Crystal, Space group, System, Theory, Remark, Result
bare amorphous InGaZnO₄, -, "one impact of a neutral 5 eV F atom, along the normal, aimed 0.1 Å from the highest In atom, closest distance of the line 1.69 Å to O at the top and 0.10 Å to In 1.2 Å below the top, with the slab at 0 K, depths taken from the host's highest atom, positive beneath, negative above", r2SCAN molecular dynamics, "the total energy wasn't well conserved; one trajectory, not a mean; a learned potential made the glass", kinetic energy of the slab (at 56.4 fs) 1.64 eV; kinetic energy of the slab (at 74.4 fs) 1.29 eV; kinetic energy of the slab (at 115 fs) 2.13 eV; kinetic energy of the slab (at 155.7 fs) 1.84 eV
Si2CN4, Aea2, "Re on Si's site, with chemical potentials relative to the elements of -0.14 eV for Re and -2.98 eV for Si", r2SCAN with HSE06 band edges, the host itself is unstable; the chemical potentials are unsure; an unsure finite-size correction; not checked against measurements, formation energy with Fermi level at valence band top (charge +3) -0.08 eV; formation energy with Fermi level at valence band top (charge -3) 15.99 eV; formation energy with Fermi level at valence band top (charge -4) 22.30 eV
Br loss from NbBr₅* to give NbBr₄* and Br* on the Si-terminated (101̄2) facet of NbSi₂ already carrying 5.2 I adatoms per nm², -, supercell area of 1.53 nm², rev-vdW-DF2, "this method missed its lab check on clean surfaces' barriers; the saddle has no imaginary mode on a rigid slab; the surface itself rearranges; the layer rearranges into a higher form than its reference, and a lower one may exist", energy of the transition state relative to the gas-phase reactant 0.24 eV
clean (0001) surface of ruthenium, -, "Ta atom (bonded to 4 N, and to Ru of the surface) of intact adsorbed Ta(NtBu)(NEt2)3, coverage 0.63 × 10¹⁴ cm⁻²", PBEsol ΔSCF on r2SCAN+rVV10 geometries, "its lab check passed, but had no case like this; its calibration, in a metal, may not carry over; less sure for a transition metal in a compound", "core-level Ta 4f7/2 binding energy (from the Fermi level, calibrated to one measured line) 23.23 eV"
3C-SiC, F-43m, "N on C's site next to a vacancy of Si, 3C polytype, charge -1, spin 1, about C3v symmetry, nucleus: C with 4 Si at 1.87 to 1.91 Å, 2.97 Å from the atom with the most spin, mean of 3 alike", hybrid DFT (HSE06), -, isotropic ¹³C hyperfine coupling a 5.44 MHz; axial ¹³C hyperfine coupling b (A∥ = a + 2b) 1.37 MHz; net spin on the atom (in its Voronoi cell) 0.024 electrons; net s spin on the atom (in its PAW sphere) 0.002 electrons; net p spin on the atom (in its PAW sphere) 0.013 electrons
ML PtSe₂ atop polar ML CuBiP₂S₆, -, "√3×√3 on 1×1, rotated 30°, polar layer strained to match, dipole switched from pointing away from PtSe₂ to pointing toward it", r2SCAN+rVV10, not checked against measurements, change in energy -1.67 meV/Å²; change in the electrostatic potential step (vacuum above minus below) 0.607 V; change in the mean electrostatic potential at PtSe2's atoms relative to the polar layer's 0.346 V
an O vacancy with Mg in place of Hf beside it near the interface of monoclinic HfO2(001) on amorphous SiO2, -, 0.7 Å into the monoclinic HfO2 from interface 1, hybrid DFT (HSE06), one site in one model, net spin moment (charge state -2) 0.00 μB
N2O adsorbed on Mo(110) precovered with 1.7 PhEt per nm², -, "1.75 nm² cell, PhEt: ethylbenzene", r2SCAN+rVV10//rev-vdW-DF2, the same calculation in rev-vdW-DF2 missed its lab check on clean surfaces; it may split as it lands; the search may have missed a lower arrangement of the layer, adsorption energy (negative if bound) -3.27 eV
near-interface V_O–H defect in the o-Hf₀.₅Zr₀.₅O₂(100)/a-SiO₂ stack, -, "in the amorphous SiO₂, 1.9 Å away from interface 1", TASK, one site in one model; the passivant doesn't stay bonded at the defect; a nearby site is lower; a lower state of another sort isn't counted; the same calculation in HSE06 missed its lab check, transition level above valence band of orthorhombic Hf0.5Zr0.5O2 (+3/+1) 1.23 eV
WS₂, -, "W primary knock-on atom (PKA), 2H polytype, 6-fold S-coordinated, 150-atom supercell at 0 K, r2SCAN+rVV10 lattice constants, recoil along [0.69 0.31 -1 -0.51], 31° from the nearest bond direction, impact parameter 1.2 Å to the S atom 2.1 Å ahead, single trajectory at a 17.2 eV recoil", r2SCAN molecular dynamics, -, potential energy over the perfect crystal's (at 1057.87 fs) 11.26 eV
monoclinic HfO₂, P2₁/c, "copper at an interstitial site adjacent to lutetium incorporated on the hafnium sublattice, charge +1, spin 1/2, about C1 symmetry, nucleus: Cu with 4 O at 1.90 to 1.92 Å and 2 Hf at 2.55 Å, part of the defect and with the most spin", r2SCAN on HSE06 geometries, "transition-metal guests' couplings missed their lab check; much of the isotropic part may be the PAW potential's error; the orbital term is left out, and may be large", isotropic ⁶³Cu hyperfine coupling a -355 MHz
SiHF* dissociation to SiH* + F* at the (100) surface of iridium, -, -, harmonic transition-state theory on r2SCAN+rVV10//rev-vdW-DF2, the same calculation in rev-vdW-DF2 missed its lab check on barriers, "log10 of the forward rate constant in s⁻¹ (200 °C) -1.8; log10 of the forward rate constant in s⁻¹ (300 °C) 0.7; log10 of the forward rate constant in s⁻¹ (400 °C) 2.4; log10 of the backward rate constant in s⁻¹ (300 °C, per site at unit coverages) 1.0"
S substituting for Si at the (101) twin boundary in C54 TiSi2, -, "2.49 solute atoms per nm², with a the shortest axis and c the longest", PBEsol + Landauer transport, the same calculation in r2SCAN missed its lab check on pure metals' clean boundaries; the solute hardly binds there; the solute's site lies off the boundary plane; may not be converged, specific resistance added to the clean boundary's 0.407 fΩ m²; specific resistance 1.38 fΩ m²; mean electron reflection probability 46.9 %; Landauer conductance per area 0.3410 ×10¹⁵ S/m²
"single zirconium adatom at the B-type step edge, with its triangular microfacet, on rhodium (111)", -, -, transition-state theory on PBEsol, the same calculation in r2SCAN+rVV10 missed its lab check on barriers, rate per path of descending the step by a hop (25 °C) 0.00015 s⁻¹; rate per path of descending the step by a hop (100 °C) 0.26 s⁻¹; rate per path of descending the step by a hop (250 °C) 1300 s⁻¹; rate per path of descending the step by a hop (400 °C) 140000 s⁻¹
reaction Ni(Me-amd)2* + O* → Ni(CH3NC(CH3)NCH2)(Me-amd)* + OH* on Ni(111), -, "Me-amd: N,N'-dimethylacetamidinate", RPBE//rev-vdW-DF2, "the barrier may be too low, as DFT didn't follow the whole path", activation barrier from the separately adsorbed reactants 1.23 eV
bare GaN(10-10), -, "ordered monolayer of the alcohol C18H38O (R-OH → RO* + H*, R = octadecyl, H* on a surface anion), 3.04 molecules per nm², 1 per cell", rev-vdW-DF2, this kind of calculation missed its lab check; such tilts were far too large, tilt of the tails from the surface normal 59 degrees
GaP, -, "gallium monovacancy adjacent to tellurium incorporated on the phosphorus sublattice, charge +1, spin 3/2, about C3v symmetry, nucleus: P with 4 Ga at 2.36 to 2.37 Å, 3.79 Å from the atom with the most spin, mean of 3 alike", DD-PBE0 on HSE06 geometries, the ground state is unsure, net spin on the atom (in its Voronoi cell) 0.050 electrons
amorphous indium-zinc oxide (1:5 In:Zn), -, "O atom (bonded to 2 In and 2 Zn; 2.45 Å from the defect) at an O vacancy (charge +2; the missing O was bonded to 1 In and 3 Zn; nearest metals Zn at 2.2 Å, In at 2.3 Å, Zn at 2.3 Å, Zn at 2.5 Å and Zn at 3.3 Å)", DFT (r2SCAN), such values missed their lab check; a learned potential made the glass, quadrupole coupling C_Q of ¹⁷O 2.67 MHz; field-gradient asymmetry η 0.74
"C dangling bond (backed by three Si, a C adatom on the hollow site) with added H near the interface of SiO2 on the polar faces of 4H-SiC (model 3)", -, "0.4 Å into the amorphous SiO₂ from interface 1, the Si face (0001) of 4H-SiC against SiO₂", HISS, one site in one model; one charge is only metastable; a lower structure may be missing; the same calculation in HSE06 missed its lab check, transition level above valence band of 4H-SiC (0/-1) 3.93 eV
gas-phase dissociation TaO(OH)(OtBu)2 → TaO(OtBu)2 + OH, -, -, PBE0-D3(BJ)//ωB97X-D3(BJ), not checked against measurements, bond dissociation energy at 0 K 5.38 eV
In2O3 (Ia-3) with S on 2.08% of the O sites (9.5×10²⁰ cm⁻³), -, "periodic array of neutral dopants, at the undoped r2SCAN lattice, no spin-orbit coupling", TASK on r2SCAN geometries, the same calculation in HSE06 missed its lab check; other states lie between the host-like edges, calculated change in the band gap on doping (between the host-like band edges) 0.067 eV
"AlH(CH₃)₂ on N(CH₃)₂-covered, Al-terminated Al₃Ta(110) (N(CH₃)₂ coverage 3.6 nm⁻²)", -, supercell area of 1.4 nm², RPBE//rev-vdW-DF2, the same calculation in rev-vdW-DF2 missed its lab check on clean surfaces, adsorption energy (negative if bound) 0.31 eV; change in adsorption energy from the clean surface (positive if weaker) 1.32 eV
free-standing rutile (P42/mnm) GeO₂(100) slab with 6 cation layers, -, "2×2 slab model with a 51 Å² cross section, 3 HF added to each of its two faces", r2SCAN+rVV10, not checked against measurements; sensitive to the arrangement of H, mean bond length of OH bound to 2 cations (at the face with the lower vacuum level) 1.91 Å; mean Bader charge of OH bound to 2 cations (at the face with the lower vacuum level) -0.59 e
CoSi, P2₁3, "suspended (110)-oriented film, 0.62 nm in thickness,, N = 12 layers, Si-terminated both sides, cleaved 0.58 Å above the next mixed Co/Si layer, F coverage 3.7 nm⁻² (ordered, top face only)", RPBE on rescaled r2SCAN geometries, this method missed its lab check on elements' work functions, work function (mean of the top and bottom faces) 5.01 eV